First-principles data

With PBEsol+D3(BJ), we obtain for a neutral Sb monovacancy in Bi₂Sb₂Se₃Te₃ in C2/m, No. 12 (supercell of 30 atoms) (remark: doubtful) a total magnetization of the cell of 0.005 Bohr magnetons and a maximum atom-resolved spin moment of 0.000 Bohr magnetons.
Calculations on a neutral As monovacancy (site 5 of 5) in GaIn₅As₅Sb in Cm, No. 8 (36-atom supercell, referenced to the pure elements) with BEEF-vdW (remark: doubtful: it includes the strain energy of another functional's geometry) yield an E_f of 1.74 eV.
With r2SCAN, we obtain for PdNi₁₅Zr₈Sb₈ in P3m1, No. 156 a cell length a of 8.424 angstrom and a lattice parameter c of 8.332 angstrom.
With PBEsol, we obtain for Co₄WTa (101̄0) in P6₃mc, No. 186 (8.1 Å slab) a work function φ of 4.50 eV.
With LDA, we obtain for SnCdPSb in Cc, No. 9 an E_f of -0.02 eV atom⁻¹.
With HSE06, we obtain for a neutral B antisite on the Se site (site 3 of 4) in K₂B₂Se₇ in P1̄, No. 2 (44-atom supercell, referenced to the pure elements) an E_f of 2.70 eV.
With HSE06+D3, we obtain for an isolated sheet of discandium trisulfide (Sc₂S₃) in P3̄m1, No. 164 (3 monolayers) an average nearest-neighbour interatomic distance of 2.519 angstrom, an out-of-plane distance between the outermost atoms of 24.23 angstrom and an average layer spacing d_avg of 9.199 angstrom.
Calculations on a Pd-on-Sn substitution in alpha-stannous sulfide in Pnma, No. 62 (on 1 of 16 sublattice sites) with r2SCAN-L yield a calculated HOMO-LUMO gap of 0.390 eV.
Calculations on Pt₃Co₃ReMn₂V₃ in P1̄, No. 2 with PBEsol (remark: doubtful) yield a K0 of 249 GPa.
Calculations on SrSiAs₂ in I4̄2d, No. 122 with r2SCAN yield an E_f of -0.75 eV atom⁻¹.
Calculations on Zn₂Mg₂Cu₄Au in Imm2, No. 44 with r2SCAN yield an E_f of -0.12 eV atom⁻¹.
With HSE06, we obtain for S substituting for F (2-fold site) in LiTl4F5 in I4/m (1 in 15) (remark: doubtful: it includes the strain energy of another functional's geometry) a substitutional energy of 5.47 eV.
Calculations on a neutral In antisite on the Ba site (site 2 of 2) in WIn₂Ba₃O₉ in P3̄m1, No. 164 (supercell of 45 atoms) with B3LYP yield a calculated widest DOS gap near the Fermi level EF of 1.971 eV, a calculated HOMO-LUMO gap of 1.971 eV, a total magnetization of the cell of 1 Bohr magnetons and a maximum atom-resolved spin moment of 0.211 Bohr magnetons.
With r2SCAN, we obtain for an As-on-Al substitution in AlHf₃N in Cmcm, No. 63 (on 1 of 6 sublattice sites) a substitutional energy of -1.20 eV.
With PBEsol, we obtain for ZrY₅N₆ in C2/m, No. 12 a K0 of 187 GPa.
Calculations on NiCoTaSi₃ (112̄0) in R3m, No. 160 (7.7 Å slab) with HSE12s yield a calculated band gap of 0.00 eV.
With r2SCAN, we obtain for a Be-on-In substitution in hexagonal GaInO₃ (on 1 of 6 sublattice sites) a total magnetization of the cell of 1 Bohr magnetons and a maximum atom-resolved spin moment of 0.265 Bohr magnetons.
Calculations on the (110) surface of V3Ru2 in P4/mmm (4.2 Å film) with r2SCAN+rVV10 yield a mean density of states in a window of roughly ±0.2 eV centred on EF of 1.189 states/eV per atom.
Calculations on a neutral In antisite on the Mg site in AlInMg in I4mm, No. 107 (27-atom supercell, referenced to the pure elements) with PBEsol (remark: doubtful) yield an E_f of 0.23 eV.
Calculations on HfY₂P₃ in C2/m, No. 12 with BEEF-vdW yield a volume of 20.9 Å3/atom.
Calculations on In₆Pd in P4/mmm, No. 123 with PBEsol yield a mean density of states in a window of roughly ±0.4 eV centred on EF of 0.455 states/eV per atom.
Calculations on a Ga-on-Ge substitution (site 3 of 3) in Ca₅Ge₃O in Fmmm, No. 69 (on 1 of 12 sublattice sites) with r2SCAN yield a substitutional energy of 0.36 eV.
With HSE06, we obtain for a Bi-on-Sn substitution in SnGeN₂ in Ima2, No. 46 (on 1 of 8 sublattice sites) a calculated HOMO-LUMO gap of 0.000 eV.
Calculations on InPd₂Zr (110) in Fm3̄m, No. 225 (9.2 Å slab) with MS-PBEl yield a work function φ of 3.85 eV.